Calculated properties

When SrGaH5 [Pnma] is calculated with r2SCAN, the number of 4s electrons per gallium atom in filled states is 0.9, the DOS-weighted average of E − E_VBM over occupied Ga 4s states is -6.85 eV, the number of 4p electrons per gallium atom in filled states is 2.1, the DOS-weighted average of E − E_VBM over occupied Ga 4p states is -2.41 eV, the number of 1s electrons per hydrogen atom in filled states is 1.3 and the DOS-weighted average of E − E_VBM over occupied H 1s states is -2.28 eV.

We ran r2SCAN+rVV10 on Ba₂CdBr₆ [P2₁/c, No. 14] and found that its atomic volume is 32.7 Å3/atom.

When MnAs₂S₄ [C2/m, No. 12] is calculated with HSE06, the calculated smallest direct band-gap energy Eg,dir is 1.72 eV.

We ran r2SCAN on Gd₃CuGeS₇ [P6₃, No. 173] and found that its single-crystal elastic constant C11 is 128 GPa, its single-crystal elastic constant C12 is 40.7 GPa, its single-crystal elastic constant C13 is 53.6 GPa, its single-crystal elastic constant C33 is 77.9 GPa and its single-crystal elastic constant C44 is 39.4 GPa.

When BaIn₂ [Imma, No. 74] is calculated with r2SCAN, the calculated energy gap is 0.00 eV.

We ran r2SCAN on RbInH2 [Cmcm] and found that its Eg (r2SCAN, no SOC) is 1.20 eV.

When the 119Sn Mössbauer spectrum of Sr₃Ca₂Al₅Sn [P6̄m2, No. 187] is calculated with r2SCAN, the isomer shift at Sn nuclei (CaSnO₃ or SnO₂ standard) is 2.00 mm/s, the QS(Sn) is -0.13 mm/s, the electric field gradient Vzz at Sn is 1.60 ×10²¹ V/m² and the asymmetry parameter of the electric field gradient at Sn is 0.00.

We ran r2SCAN on CaCu₃Ga₂ [P6/mmm, No. 191] and found that its shortest Cu–Ga distance is 2.51 angstrom and its shortest Ca–Ga distance is 3.04 angstrom.

When Rb2NaCo(CN)6 [P21/c] is calculated with r2SCAN, the single-crystal elastic constant C11 is 27.6 GPa, the single-crystal elastic constant C12 is 20.0 GPa, the single-crystal elastic constant C13 is 12.4 GPa, the single-crystal elastic constant C22 is 35.8 GPa, the single-crystal elastic constant C23 is 12.7 GPa and the single-crystal elastic constant C33 is 37.5 GPa.

We ran r2SCAN on C14 Laves phase ErTc₂ and found that its interband contribution to ε2 at 0.5 eV is 96, its interband contribution to ε2 at 0.75 eV is 83, its interband contribution to ε2 at 1 eV is 66, its interband contribution to ε2 at 1.25 eV is 49, its interband contribution to ε2 at 1.5 eV is 43 and its interband contribution to ε2 at 2 eV is 28.

When LaPdCuGa [R3m, No. 160] is calculated with r2SCAN, the Drude plasma energy ħΩ_p is 4.93 eV, the Fermi velocity vF (rms) is 5.56 ×10⁵ m/s, the interconnect figure of merit ρλ is 13.1 ×10⁻¹⁶ Ω m², the lowest free-carrier plasma energy is 2.78 eV, the ωp,max is 5.71 eV and the ρλ product along the best axis is 9.93 ×10⁻¹⁶ Ω m².

When NaCaGeO₃(OH) [P2₁, No. 4] is calculated with r2SCAN, the atomic volume is 12.4 Å3/atom.

We ran r2SCAN on YCoB4 [I4/mmm] and found that its absorption cross section per particle volume (C_abs/V) for a small sphere immersed in water, 400 to 700 nm is 16 μm²/μm³ and its absorption cross section per particle volume (C_abs/V) for a small sphere immersed in water, 700 to 1350 nm is 4.1 μm²/μm³.

We ran r2SCAN+rVV10 on antimony oxysulfide [P4/nmm, No. 129] and found that its Bader partial charge averaged over Sb sites is 1.54 e, its Bader partial charge averaged over O sites is -1.27 e and its Bader partial charge averaged over S sites is -0.91 e.

When MgNi3(P2O7)2 [P21/c] is calculated with r2SCAN+U shifted to the HSE06 gap, the direct absorption edge (α = 1 μm⁻¹) is 5.38 eV, the calculated absorption edge offset above Eg is 0.05 eV, the direct absorption edge (α = 10 μm⁻¹) is 6.55 eV, the direct optical absorption coefficient α at λ = 589 nm is 0.00 per μm and the limiting efficiency of a 0.5-micrometre-thick solar cell based on the direct absorption spectrum is 0.0 %.

We ran r2SCAN+rVV10 on C₁₃H₁₁N₃O₇ [P2₁, No. 4] and found that its me* along b is 4.9 mₑ and its electron effective mass me* along the a direction is 20 mₑ.

We ran r2SCAN+U+rVV10 shifted to the HSE06 gap on NaPbVCl₆ [P312, No. 149] and found that its n⊥c (λ = 589 nm) is 1.96 and its real part of the refractive index for E ∥ c at 589 nm is 1.97.

We ran r2SCAN+rVV10 on C₁₂H₁₁N₂O₈V [P2₁/m, No. 11] and found that its m*_DOS (electrons) is 3.4 mₑ, its 300 K effective density of conduction-band states NC is 1.6e+20 per cm³, its energy separation between the two lowest conduction bands is 0.21 eV, its effective mass of a hole (m*h) is 3.4 mₑ, its hole density-of-states effective mass is 3.5 mₑ and its effective valence band density of states (300 K) is 1.6e+20 per cm³.

We ran r2SCAN on ScPd₉Zn₂ [P4/mmm, No. 123] and found that its ε1 at 633 nm is 4.6 and its imaginary part of the dielectric constant at a wavelength of 633 nm is 22.

When CrFeAs [F4̄3m, No. 216] is calculated with r2SCAN, the interband contribution to ε2 at 3 eV is 17 and the interband contribution to ε2 at 5 eV is 13.

When Nb₃WSe₈ [Cm, No. 8] is calculated with r2SCAN+rVV10, the calculated band gap in the presence of spin-orbit coupling is 0.00 eV.

When Ni₃Pa(BO₃)₄ [C2, No. 5] is calculated with r2SCAN+U, the atomic volume is 9.9 Å3/atom.

When palladium difluoride [P2₁/c, No. 14] is calculated with HSE06, the calculated smallest direct band-gap energy Eg,dir is 2.73 eV and the calculated band gap in the presence of spin-orbit coupling is 2.59 eV.

We ran r2SCAN shifted to the HSE06 gap on BaZnOSe [P3m1, No. 156] and found that its static refractive index n(0) is 2.21, its high-frequency dielectric constant is 4.89, its real part of the complex refractive index at 589 nm is 2.33, its long-wavelength refractive-index anisotropy is 0.232, its refractive-index anisotropy at 589 nm is 0.303 and its Abbe value is 13.

We ran r2SCAN+rVV10 shifted to the HSE06 gap on Tl4Y3BiS8 [R-3m] and found that its static refractive index n(0) is 2.81, its high-frequency dielectric constant is 7.87, its real part of the complex refractive index at 589 nm is 3.15, its long-wavelength refractive-index anisotropy is 0.067, its refractive-index anisotropy at 589 nm is 0.068 and its direct absorption edge (α = 1 μm⁻¹) is 2.30 eV.

We ran r2SCAN+rVV10 shifted to the HSE06 gap on Tl₃Nd₂DySe₆ [C2/m, No. 12] and found that its refractive index along the b axis at 589 nm is 3.00, its refractive index na at 589 nm is 3.00 and its refractive index along c* at a wavelength of 589 nm is 3.07.

When La₄CoBi [C2/m, No. 12] is calculated with r2SCAN, the bandwidth of hyperbolic dispersion is 0.00 eV and the absorptive part ε2 of the interband dielectric function averaged from 800 to 2500 nm is 39.

We ran r2SCAN+rVV10 on BaAgSn₂S₆ [C2/c, No. 15] (remark: elastically unstable) and found that its single-crystal elastic constant C44 is 15.0 GPa, its single-crystal elastic constant C55 is 19.3 GPa, its single-crystal elastic constant C66 is -0.6 GPa, its single-crystal elastic constant C15 is 5.0 GPa, its single-crystal elastic constant C25 is -3.3 GPa and its single-crystal elastic constant C35 is -3.2 GPa.

We ran r2SCAN on CaLa2Ag2Al7 [R-3m] and found that its modulus of the lanthanum nuclear quadrupole coupling e²Qq/h is 8.30 MHz, its highest pure quadrupole resonance frequency of lanthanum is 1.78 MHz, its electric field gradient Vzz at Ag is -4.54 ×10²¹ V/m² and its asymmetry parameter of the electric field gradient at Ag is 0.00.

We ran r2SCAN+rVV10 on AgSn₂Bi [R3̄m, No. 166] and found that its modulus of the bismuth nuclear quadrupole coupling e²Qq/h is 170 MHz and its highest pure quadrupole resonance frequency of bismuth is 28.3 MHz.

When Ce₃Rh₂Ge₂ [Pbcm, No. 57] is calculated with r2SCAN, the density of states at the Fermi energy is 1.06 per eV per atom.

We ran r2SCAN+rVV10 shifted to the HSE06 gap on Na₂BaBr₄ [Cmcm, No. 63] and found that its refractive index na at 589 nm is 1.80, its refractive index along the b axis at 589 nm is 1.78 and its real part of the refractive index for E ∥ c at 589 nm is 1.78.